Calculated properties

- Sr₂NbMoO₆ (P1̄): HSE06 calculated electronic band gap 1.24 eV
- CPNCl2 (Pnma): r2SCAN+D4 formation energy -0.13 eV per atom
- CaUAs₂ (R3̄m): r²SCAN calculated electronic band gap 0.12 eV
- SrGaSiH (P-3m1): HSE06 calculated minimum direct band gap 0.97 eV